{"compound": "La5Ag4Al", "space_group": "P4/mmm", "system": "(101) surface, 11.0 Å film", "method": "HISS", "density of states within about 0.2 eV of the Fermi level [states/eV per atom]": 0.677}
{"compound": "(010) Y4N2S2Se surface", "space_group": "C2/m, no. 12", "system": "film thickness 7.6 Å", "method": "r2SCAN", "surface energy [J/m²]": 1.2}
{"compound": "SrRhCoSi2", "space_group": "I-4m2", "method": "BLYP", "density of states within about 0.2 eV of the Fermi level [states/eV per atom]": 0.377}
{"compound": "ScZrNi4Al2", "space_group": "P-6m2, no. 187", "system": "point defect Ga_Al, 25% Ga substitution", "method": "vdW-DF-C09", "density of states within about 0.4 eV of the Fermi level [states/eV per atom]": 0.647}
{"compound": "SnSi6Ge7", "space_group": "Cm", "system": "neutral Si vacancy (site 4 of 6), 42-atom cell, from the pure elements", "method": "r²SCAN+rVV10+SOC", "remark": "doubtful: it includes the strain energy of another functional's geometry", "defect formation energy [eV]": 2.8}
{"compound": "ZnSe", "space_group": "R-3m, no. 166", "method": "PBEsol+D3", "theoretical band gap [eV]": 1.3, "expt.": "ZnSe (F-43m): band gap = 2.7 eV (p-type)"}
{"compound": "ScTiCo2", "space_group": "P4/mmm, no. 123", "method": "rMS-RPBEl", "remark": "doubtful: it includes the strain energy of another functional's geometry", "energy of formation [eV per atom]": -0.4}
{"compound": "Ti3Se4", "space_group": "P63/m, no. 176", "system": "point defect N_Se (6-fold site), 6.25% N substitution", "method": "AM05", "density of states within about 0.4 eV of the Fermi level [states/eV per atom]": 0.616}
{"compound": "Ca2Pd4SnSi3", "space_group": "P-4m2", "system": "Ga substituting for Si (5-fold site), 1 in 12", "method": "PET-OMAD-S (machine-learned potential)", "substitution energy [eV]": 0.3}
{"compound": "In3Ga3P5As", "space_group": "Pm", "system": "Sn substituting for Ga (site 1 of 3), 1 in 6", "method": "PBEsol", "remark": "doubtful", "substitution energy [eV]": 1.1}
{"compound": "Pd3Cu3Au2", "space_group": "Cmmm, no. 65", "method": "r2SCAN", "remark": "doubtful: the cell and its end members may not have kept one structure", "energy of mixing from Pd3Cu5 and Pd3Au5 in the Cmmm structure [meV/atom]": -17.47}
{"compound": "HfZrIrW3", "space_group": "R3m, no. 160", "method": "r2SCAN", "elastic Debye temperature [K]": 299.0}